Computed values

compound	symmetry	system	method	remark	result
clean Al(111)	-	C atom (in C12H10Co2O6; bonded to 2 C and 2 Co) of reacted dicobalt hexacarbonyl tert-butylacetylene (rearranged), surface coverage 0.91 nm⁻²	r²SCAN ΔSCF on r²SCAN+rVV10 geometries	not checked against measurements; other products may be lower; a charge-transfer final state, so the main line may lie higher	core-level C 1s binding-energy shift (relative to C bonded to 2 C and 2 Co in gaseous CCTBA, after adding the adsorbate-free surface's work function) -2.15 eV; final-state (screening) part of the C 1s shift (relative to C bonded to 2 C and 2 Co in gaseous CCTBA, after adding the adsorbate-free surface's work function) -1.88 eV
GaAlAs2 (P-4m2) with Zn on 12.5% of the Al sites (1.4×10²¹ cm⁻³)	-	ordered alloy, periodic array of neutral dopants, at the undoped r2SCAN lattice, no spin-orbit coupling	LAK on r²SCAN geometries	the same calculation in HSE06 missed its lab check	shift of the absorption edge to higher energy 0.185 eV; hole optical mass 0.522 m_e; unscreened free-carrier plasma energy 1.90 eV
ZrHfO4	Pc	pair made of oxygen-site fluorine and hafnium-site aluminum, polar orthorhombic phase, Hf and Zr in alternate (001) planes, charge -1, spin 1/2, on the O site with 2 Hf and 1 Zr at a mean 2.11 Å, about C1 symmetry, nucleus: Hf with 7 O at 2.06 to 2.33 Å, 3.26 Å from the atom with the most spin	r²SCAN on HSE06 geometries	-	net unpaired spin inside the atomic Voronoi polyhedron 0.082 electrons
amorphous-phase Ga2O3	-	Ga atom (bonded to 4 O at 1.84 to 1.86 Å) (the lower in coupling of 2 such), sample 7, generated by quenching, no defect introduced	r2SCAN	such values missed their lab check; a learned potential made the glass	C_Q(⁷¹Ga) 10.7 MHz; electric-field-gradient (EFG) asymmetry η 0.60
the aqueous cleavage of the Si-C bond of SiF3-CH2CH2SiH3 (a cluster model of SiC or SiCO) by F⁻	-	3 further explicit waters, etchant at 1 mol/L, associative path	PBE0-D3(BJ)/SMD//B3LYP-D4	this method missed its lab check; the change with temperature is unreliable	log10 k (Eyring, per bond, k in s⁻¹, 80 °C, 1 M etchant) -7.1
(101) surface of α-cristobalite SiO2 with 4.9 Q³ silanols per nm²	-	reaction O-Si(SiCl3)Cl2* + H2O + NH3 → O-Si(SiCl3)Cl(OH)* + NH3·HCl (co-reactant's ligand exchange; following O-H* + Si2Cl6 → O-Si(SiCl3)Cl2* + HCl; the grafted Si is bonded to one O of the surface; SiCl3 = trichlorosilyl), in-plane supercell area of 1.63 nm²	r²SCAN+rVV10	so low a frequency is only rough	lower bound on the imaginary frequency of the transition state 87 cm-1
Ge(100)-(2×1):OH,H (one OH and one H per dimer, same-side OH ordering along the row)	-	recoil ejection of GeH from the surface, whole GeH group kicked along the outward surface normal, 3 Ge–Ge bonds to the surface, group's Ge atom 2.12 Å below the topmost atom, 1.28 nm² cell, 0 K	RPBE on r²SCAN geometries	the same calculation in r2SCAN missed its lab check on differences between elements' cohesive energies	E_removal (neutral GeH to infinite separation, unrelaxed) 4.62 eV
an O dangling bond (backed by two Al) near the interface of amorphous Al2O3 on monolayer MoS2	-	2.1 Å into the amorphous Al2O3 from interface 2, total charge 0, reaction: O-H → bare O + H on a nearby anion	r²SCAN+rVV10	one path at one site in one model; not checked against measurements	forward reaction barrier 1.42 eV; reverse reaction barrier 0.46 eV; energy of reaction (final minus initial state) 0.96 eV
Si	-	pair made of a chromium interstitial defect and indium on a lattice site, charge +1, spin 2, about Cs symmetry, nucleus: In with 4 Si at 2.45 to 2.68 Å and 1 Cr at 2.61 Å, part of the defect, 2.61 Å from the atom with the most spin	DD-PBE0 on HSE06 geometries	-	net unpaired spin inside the atomic Voronoi polyhedron -0.014 electrons
bixbyite-structured Y2O3 (111) surface without adsorbates	-	etch step SOCl2(g) → Cl (on 3 Y) + SOCl (on 1 O and 1 Y) (SOCl2 breaking its S-Cl bond), simulation cell of 1.94 nm²	HSE06-D3(BJ)//r²SCAN+rVV10	not checked against measurements	adsorption energy E_ads before reaction (negative = exothermic) -1.16 eV; energy of the product state with respect to the non-interacting reactants -4.30 eV
a 5-atom Zn cluster on bare ZrN(100)	-	unreacted with the surface	PBEsol	the same calculation in r2SCAN+rVV10 missed its lab check; a larger cell may hold a lower, longer shape	E(heaped or upright) − E(flat-lying) 0.23 eV
reaction Ti(CH3)2Cp2(g) + 2 SiH3CH3(g) → TiSi2(s) + 14/3 CH3CCH(g) + 14/3 H2(g)	-	-	r²SCAN+rVV10//rev-vdW-DF2	this method missed its lab check, putting depositions too far uphill	reaction energy (electronic) 9.48 eV; reaction free energy at 200 °C with each gas at 1 bar 4.42 eV; reaction free energy at 300 °C with each gas at 1 bar 3.51 eV; reaction free energy at 400 °C with each gas at 1 bar 2.59 eV